Calculated properties

Task: estimate the r2SCAN with HSE06's opening result for amorphous SiO2/largely crystalline HfO2 with an oxide layer of Ge, at 10.9×10¹⁴ cations/cm² (remark: a learned potential made the glass; this method failed its lab check).
Answer: calculated band gap of the slab 4.519 eV

Task: estimate the r2SCAN with HSE06's opening result for an a-SiO₂/largely crystalline HfO₂ stack with a dipole layer of PoO_x (remark: a learned potential made the glass).
Answer: calculated band gap of the slab 3.463 eV

Q: What does r2SCAN with HSE06's opening give for amorphous SiO₂/largely crystalline HfO₂ with a layer of P-Zr oxide containing 50% P and 50% Zr (remark: a learned potential made the glass)?
A: The calculated band gap of the slab is 4.984 eV.

Q: What does r2SCAN with HSE06's opening give for an a-SiO₂/largely crystalline HfO₂ stack with a dipole layer of LiO_x (remark: a learned potential made the glass)?
A: The calculated band gap of the slab is 4.981 eV.

Q: What does r2SCAN with HSE06's opening give for amorphous SiO₂/largely crystalline HfO₂ with a layer of Sc-P oxide containing 75% Sc and 25% P (remark: a learned potential made the glass)?
A: The calculated band gap of the slab is 5.000 eV.

Q: What does r2SCAN with HSE06's opening give for amorphous SiO₂/largely crystalline HfO₂ with a layer of Nb-P oxide containing 50% Nb and 50% P (remark: a learned potential made the glass)?
A: The calculated band gap of the slab is 4.009 eV.

Q: What does r2SCAN with HSE06's opening give for amorphous SiO₂/largely crystalline HfO₂ with a layer of Y-Eu oxide containing 75% Y and 25% Eu (remark: a learned potential made the glass; 4f levels left out)?
A: The calculated band gap of the slab is 5.023 eV.

Task: estimate the r2SCAN with HSE06's opening result for amorphous SiO2/largely crystalline HfO2 with an oxide layer of 50% Ce and 50% Yb, at 3.6×10¹⁴ cations/cm² (remark: a learned potential made the glass; this method failed its lab check; 4f levels left out).
Answer: calculated band gap of the slab 2.790 eV

Task: estimate the r2SCAN with HSE06's opening result for amorphous SiO2/largely crystalline HfO2 with an oxide layer of 50% B and 50% Sc, at 10.9×10¹⁴ cations/cm² (remark: a learned potential made the glass; this method failed its lab check).
Answer: calculated band gap of the slab 5.115 eV

Task: estimate the r2SCAN with HSE06's opening result for amorphous SiO2/largely crystalline HfO2 with an oxide layer of Hg, at 3.6×10¹⁴ cations/cm² (remark: a learned potential made the glass; this method failed its lab check).
Answer: calculated band gap of the slab 3.200 eV

Q: What does r2SCAN with HSE06's opening give for amorphous SiO₂/largely crystalline HfO₂ with a layer of Dy-Ra oxide containing 50% Dy and 50% Ra (remark: a learned potential made the glass; 4f levels left out)?
A: The calculated band gap of the slab is 4.669 eV.

Task: estimate the r2SCAN with HSE06's opening result for amorphous SiO₂/largely crystalline HfO₂ with a layer of Sr-In oxide containing 75% Sr and 25% In (remark: a learned potential made the glass).
Answer: calculated band gap of the slab 4.419 eV

Q: What does r2SCAN with HSE06's opening give for amorphous SiO₂/largely crystalline HfO₂ with a layer of Ge-Pa oxide containing 75% Ge and 25% Pa (remark: a learned potential made the glass)?
A: The calculated band gap of the slab is 4.361 eV.

Task: estimate the r2SCAN with HSE06's opening result for amorphous SiO2/largely crystalline HfO2 with an oxide layer of Ga (remark: a learned potential made the glass).
Answer: calculated band gap of the slab 4.835 eV

Q: What does r2SCAN with HSE06's opening give for amorphous SiO₂/largely crystalline HfO₂ with a layer of Ba-Nb oxide containing 50% Ba and 50% Nb (remark: a learned potential made the glass)?
A: The calculated band gap of the slab is 4.287 eV.

Task: estimate the r2SCAN with HSE06's opening result for amorphous SiO2/largely crystalline HfO2 with an oxide layer of 50% Ba and 50% Y (remark: a learned potential made the glass).
Answer: calculated band gap of the slab 4.868 eV

Q: What does r2SCAN with HSE06's opening give for the amorphous-SiO₂/mostly crystalline HfO₂ interface with an oxide layer of Pa at a dose of 3.6×10¹⁴ cations per cm² (remark: a learned potential made the glass; this method failed its lab check)?
A: The calculated band gap of the slab is 4.112 eV.

Task: estimate the r2SCAN with HSE06's opening result for amorphous SiO₂/largely crystalline HfO₂ with a layer of Ba-Sr oxide containing 75% Ba and 25% Sr (remark: a learned potential made the glass).
Answer: calculated band gap of the slab 4.607 eV

Q: What does r2SCAN with HSE06's opening give for a-SiO₂/largely crystalline HfO₂ with a dipole layer of mixed oxide, 50% Pm plus 50% Sm, dosed at 10.9×10¹⁴ cations cm⁻² (remark: a learned potential made the glass; this method failed its lab check; 4f levels left out)?
A: The calculated band gap of the slab is 4.844 eV.

Task: estimate the r2SCAN with HSE06's opening result for amorphous SiO2/largely crystalline HfO2 with an oxide layer of 50% Mo and 50% Ta (remark: a learned potential made the glass).
Answer: calculated band gap of the slab 3.256 eV

Q: What does r2SCAN with HSE06's opening give for amorphous SiO₂/largely crystalline HfO₂ with a layer of Hg-Sn oxide containing 50% Hg and 50% Sn (remark: a learned potential made the glass)?
A: The calculated band gap of the slab is 3.079 eV.

Q: What does r2SCAN with HSE06's opening give for amorphous SiO2/largely crystalline HfO2 with an oxide layer of 75% Lu and 25% W (remark: a learned potential made the glass)?
A: The calculated band gap of the slab is 4.200 eV.

Task: estimate the r2SCAN with HSE06's opening result for amorphous SiO₂/largely crystalline HfO₂ with a layer of V-Ta oxide containing 75% V and 25% Ta (remark: a learned potential made the glass).
Answer: calculated band gap of the slab 3.140 eV

Q: What does r2SCAN with HSE06's opening give for amorphous SiO₂/largely crystalline HfO₂ with a layer of Lu-V oxide containing 75% Lu and 25% V (remark: a learned potential made the glass)?
A: The calculated band gap of the slab is 3.355 eV.

Q: What does r2SCAN with HSE06's opening give for amorphous SiO₂/largely crystalline HfO₂ with a layer of Y-Zr oxide containing 50% Y and 50% Zr (remark: a learned potential made the glass)?
A: The calculated band gap of the slab is 5.022 eV.

Task: estimate the r2SCAN with HSE06's opening result for the amorphous-SiO₂/mostly crystalline HfO₂ interface with an oxide layer of Dy at a dose of 3.6×10¹⁴ cations per cm² (remark: a learned potential made the glass; this method failed its lab check; 4f levels left out).
Answer: calculated band gap of the slab 4.976 eV

Q: What does r2SCAN with HSE06's opening give for amorphous SiO₂/largely crystalline HfO₂ with a layer of Ga-Sm oxide containing 75% Ga and 25% Sm (remark: a learned potential made the glass; 4f levels left out)?
A: The calculated band gap of the slab is 4.843 eV.

Q: What does r2SCAN with HSE06's opening give for amorphous SiO2/largely crystalline HfO2 with an oxide layer of 50% Ra and 50% Th (remark: a learned potential made the glass)?
A: The calculated band gap of the slab is 4.705 eV.

Task: estimate the r2SCAN with HSE06's opening result for amorphous SiO₂/largely crystalline HfO₂ with a layer of Na-Sn oxide containing 75% Na and 25% Sn (remark: a learned potential made the glass).
Answer: calculated band gap of the slab 4.129 eV

Q: What does r2SCAN with HSE06's opening give for amorphous SiO₂/largely crystalline HfO₂ with a layer of In-U oxide containing 50% In and 50% U (remark: a learned potential made the glass)?
A: The calculated band gap of the slab is 2.859 eV.

Q: What does r2SCAN with HSE06's opening give for amorphous SiO₂/largely crystalline HfO₂ with a layer of Sc-Mo oxide containing 75% Sc and 25% Mo (remark: a learned potential made the glass)?
A: The calculated band gap of the slab is 3.527 eV.

Q: What does r2SCAN with HSE06's opening give for amorphous SiO₂/largely crystalline HfO₂ with a layer of Sr-Ti oxide containing 50% Sr and 50% Ti (remark: a learned potential made the glass)?
A: The calculated band gap of the slab is 4.408 eV.